Calculated properties

PBEsol run on MnCo2Pb [Fm-3m] finished: formation energy from the elements = 0.24 eV/atom
PET-OMat-S (machine-learned potential) run on CaNiSi3 [Cmmm] finished: formation energy from the elements = -0.47 eV/atom
PET-OMAD-S (machine-learned potential) run on ZnCu2In2S5 [P1] finished: formation energy from the elements = -0.55 eV/atom
r²SCAN run on CoRh6Ag [P4/mmm] (remark: not the ground state; doubtful) finished: formation energy from the elements = 0.16 eV/atom
LAK run on Mo2ZnN [P6_3/mmc] (remark: doubtful: it includes the strain energy of another functional's geometry) finished: formation energy from the elements = -0.12 eV/atom
r²SCAN run on ordered InP0.5As0.5 [P4/mmm] finished: formation energy from the elements = -0.11 eV/atom
PBEsol run on Hf2Sn [I4/mcm] finished: formation energy from the elements = -0.35 eV/atom
LDA run on Ti5Ta [Amm2] (remark: doubtful: it includes the strain energy of another functional's geometry) finished: formation energy from the elements = 0.09 eV/atom
HSE06 run on RbKAg2Te2 [P-3m1] finished: formation energy from the elements = -0.78 eV/atom
MACE-MPA-0 (machine-learned potential) run on Al3ScO6 [R-3] finished: formation energy from the elements = -3.09 eV/atom
PET-MAD-S 1.6 (machine-learned potential) run on La4SbAs2Te [P2/m] finished: formation energy from the elements = -1.81 eV/atom
LDA run on CAl4Br6O [R3m] (remark: doubtful: it includes the strain energy of another functional's geometry) finished: formation energy from the elements = -0.81 eV/atom
PBEsol run on CoNi2Al3 [P-3m1] finished: formation energy from the elements = -0.63 eV/atom
WC run on HfPd4Al3 [R-3m] (remark: doubtful: it includes the strain energy of another functional's geometry) finished: formation energy from the elements = -0.84 eV/atom
r²SCAN run on Mg2Co2Si3 [C2/m] finished: formation energy from the elements = -0.32 eV/atom
PBEsol run on CsTlIn2ICl3 [P1], P1 site ordering, fraction of unlike pairs = 45% finished: formation energy from the elements = -1.07 eV/atom
LDA run on C20H8S2 [P2_1/c] (remark: doubtful: it includes the strain energy of another functional's geometry) finished: formation energy from the elements = 0.15 eV/atom
PET-OMat-S (machine-learned potential) run on Sr3SiH2 [Cmcm] finished: formation energy from the elements = -0.41 eV/atom
mBEEF run on Cu3AuPd6 [C2] (remark: doubtful: it includes the strain energy of another functional's geometry) finished: formation energy from the elements = -0.09 eV/atom
r²SCAN run on NbV3Ge8 [Immm] finished: formation energy from the elements = -0.11 eV/atom
r2SCAN+rVV10 run on Cr2AlN [P6_3/mmc] finished: formation energy from the elements = -0.42 eV/atom
mBEEF run on RhSn [C2/m] (remark: doubtful: it includes the strain energy of another functional's geometry) finished: formation energy from the elements = -0.48 eV/atom
MACE-MPA-0 (machine-learned potential) run on PbZrS3 [Pm-3m] finished: formation energy from the elements = -0.88 eV/atom
r²SCAN run on ZrTaVMoS8 [Pmm2] (remark: doubtful: it includes the strain energy of another functional's geometry) finished: formation energy from the elements = -1.16 eV/atom
HSE06 run on Fe2InSi [P4/mmm], spins ferromagnetic (remark: doubtful: it includes the strain energy of another functional's geometry) finished: formation energy from the elements = 0.35 eV/atom
HSE06 run on AuVO3 [R-3] finished: formation energy from the elements = -1.41 eV/atom
vdW-DF2 run on SrNb2O6 [P-31m] (remark: doubtful: it includes the strain energy of another functional's geometry) finished: formation energy from the elements = -3.15 eV/atom
LDA run on La3Al15Hf5O37 [Cc] (remark: doubtful: it includes the strain energy of another functional's geometry) finished: formation energy from the elements = -3.50 eV/atom
AM05 run on CsSnH [P21/m] (remark: doubtful: it includes the strain energy of another functional's geometry) finished: formation energy from the elements = -0.20 eV/atom
GAM run on HgAl2Po4 [I-4] finished: formation energy from the elements = 0.12 eV/atom
AM05 run on Pd3Au2AgIn2 [R3m] (remark: doubtful: it includes the strain energy of another functional's geometry) finished: formation energy from the elements = -0.33 eV/atom
AM05 run on CsAlSe2 [C2/c] finished: formation energy from the elements = -1.16 eV/atom